First-principles data

LaZn<sub>2</sub> (P6/mmm), [1-100], [0001] shear strain component = +2.25% by GGA-PBEsol -> mean nearest-neighbor separation 2.822 angstrom, d<sub>min</sub>(La–first shell) 3.153 angstrom, distance from lanthanum to the furthest atom in its first coordination sphere 3.507 angstrom
LaZn<sub>2</sub>Pt<sub>3</sub> (Cmmm), +1.6% [010] uniaxial strain, lateral dimensions fixed by GGA-PBEsol -> mean nearest-neighbor separation 2.705 angstrom, d<sub>min</sub>(Pt–first shell) 2.618 angstrom, distance from platinum to the furthest atom in its first coordination sphere 3.415 angstrom
t-Se, -3.6% equibiaxial strain in (0001), other strain components zero by PBE+D3(BJ) -> mean nearest-neighbor separation 2.458 angstrom, d<sub>min</sub>(Se–first shell) 2.458 angstrom, distance from selenium to the furthest atom in its first coordination sphere 2.458 angstrom
CuCo2InO4 (C2/m), +2% biaxial strain in the (001) plane, other dimensions held by GGA-PBEsol -> mean nearest-neighbor separation 1.965 angstrom, d<sub>min</sub>(Cu–first shell) 2.118 angstrom, distance from copper to the furthest atom in its first coordination sphere 2.118 angstrom
TiSe<sub>2</sub>, freestanding sheet by GGA-PBE -> mean nearest-neighbor separation 2.565 angstrom, geometric thickness (center to center of the outermost atoms) 3.103 angstrom, unit-cell edge length a 3.538 angstrom, average distance from the Se site to its 3 nearest neighbors 2.565 angstrom
MoSeTe (P3m1), +1.5% equibiaxial strain in (0001), other strain components zero by rev-vdW-DF2 -> mean nearest-neighbor separation 2.638 angstrom, d<sub>min</sub>(Te–first shell) 2.726 angstrom, distance from tellurium to the furthest atom in its first coordination sphere 2.737 angstrom
TlAlPAs (Pmm2), keeping the InAlPAs lattice by GGA-PBEsol -> mean nearest-neighbor separation 2.441 angstrom, average distance from the Tl site to its 4 nearest neighbors 2.592 angstrom
Y<sub>2</sub>PbSnO<sub>6</sub> (R-3), keeping the La<sub>2</sub>PbSnO<sub>6</sub> lattice by GGA-PBEsol -> mean nearest-neighbor separation 2.188 angstrom, average distance from the Y site to its 6 nearest neighbors 2.326 angstrom
Sc<sub>2</sub>InGa<sub>2</sub>N<sub>5</sub> (R-3m), +2.25% equibiaxial strain in (0001), other strain components zero by GGA-PBE -> mean nearest-neighbor separation 2.244 angstrom, d<sub>min</sub>(In–first shell) 2.353 angstrom, distance from indium to the furthest atom in its first coordination sphere 2.353 angstrom
ZrTe<sub>5</sub>, freestanding sheet, +0.75% equibiaxial in-plane strain by GGA-PBE -> mean nearest-neighbor separation 2.901 angstrom, geometric thickness (center to center of the outermost atoms) 5.353 angstrom, d<sub>min</sub>(Zr–first shell) 2.974 angstrom, distance from zirconium to the furthest atom in its first coordination sphere 3.008 angstrom
LaTiO<sub>3</sub> (Pm-3m), keeping the LaCoO<sub>3</sub> lattice by GGA-PBE -> mean nearest-neighbor separation 2.076 angstrom, average distance from the Ti site to its 6 nearest neighbors 1.917 angstrom
In<sub>3</sub>PAsSb (Cm), +3% [100] uniaxial strain, lateral dimensions fixed by r²SCAN -> mean nearest-neighbor separation 2.648 angstrom, d<sub>min</sub>(P–first shell) 2.592 angstrom, distance from phosphorus to the furthest atom in its first coordination sphere 2.620 angstrom
Sn<sub>2</sub>HfTiO<sub>6</sub> (Pmm2), keeping the Ge<sub>2</sub>HfTiO<sub>6</sub> lattice by GGA-PBE -> mean nearest-neighbor separation 2.002 angstrom, average distance from the Sn site to its 4 nearest neighbors 2.407 angstrom
Ge2Sn (P3m1), -2.25% biaxial strain in the (0001) plane, other dimensions held by GGA-PBE -> mean nearest-neighbor separation 2.565 angstrom, d<sub>min</sub>(Ge–first shell) 2.503 angstrom, distance from germanium to the furthest atom in its first coordination sphere 2.677 angstrom
Pb<sub>2</sub>GeSiO<sub>8</sub> (C2/m), keeping the Sn<sub>2</sub>GeSiO<sub>8</sub> lattice by GGA-PBE -> mean nearest-neighbor separation 1.855 angstrom, average distance from the Pb site to its 6 nearest neighbors 2.121 angstrom
HfSnSe<sub>2</sub>Te<sub>2</sub>, freestanding sheet, +1.2% equibiaxial in-plane strain by GGA-PBE -> mean nearest-neighbor separation 2.780 angstrom, geometric thickness (center to center of the outermost atoms) 3.678 angstrom, d<sub>min</sub>(Te–first shell) 2.909 angstrom, distance from tellurium to the furthest atom in its first coordination sphere 3.026 angstrom
GeSb2Se2Te2, sheet by GGA-PBEsol -> mean nearest-neighbor separation 2.839 angstrom, geometric thickness (center to center of the outermost atoms) 10.61 angstrom, unit-cell edge length a 4.053 angstrom, average distance from the Sb site to its 6 nearest neighbors 2.995 angstrom
Mn<sub>3</sub>SnN (R-3m), +2.4% equibiaxial strain in (0001), other strain components zero by GGA-PBE -> mean nearest-neighbor separation 2.186 angstrom, d<sub>min</sub>(N–first shell) 2.021 angstrom, distance from nitrogen to the furthest atom in its first coordination sphere 2.021 angstrom
PbHgS<sub>2</sub> (R3m), keeping the PbCdS<sub>2</sub> lattice by LDA -> mean nearest-neighbor separation 2.575 angstrom, average distance from the Hg site to its 4 nearest neighbors 2.517 angstrom
ordered TaW<sub>0.5</sub>Mo<sub>1.5</sub> (Amm2), [001], [100] shear strain component = +2.25% by r²SCAN -> mean nearest-neighbor separation 2.695 angstrom, d<sub>min</sub>(Ta–first shell) 2.748 angstrom, distance from tantalum to the furthest atom in its first coordination sphere 2.819 angstrom
TiSi2O6 (C222), on the lattice of GeSi2O6 by GGA-PBEsol -> mean nearest-neighbor separation 1.619 angstrom, average distance from the Ti site to its 4 nearest neighbors 1.773 angstrom
RuCoSnAl (P4mm), on the lattice of RuCoGaAl by GGA-PBE -> mean nearest-neighbor separation 2.515 angstrom, average distance from the Sn site to its 14 nearest neighbors 2.752 angstrom
KAlGeO<sub>4</sub> (P31c), keeping the KAlSiO<sub>4</sub> lattice by r²SCAN -> mean nearest-neighbor separation 1.881 angstrom, average distance from the Ge site to its 4 nearest neighbors 1.731 angstrom
HfGeO<sub>4</sub> (Cmmm), keeping the HfSnO<sub>4</sub> lattice by GGA-PBE -> mean nearest-neighbor separation 2.059 angstrom, average distance from the Ge site to its 6 nearest neighbors 2.048 angstrom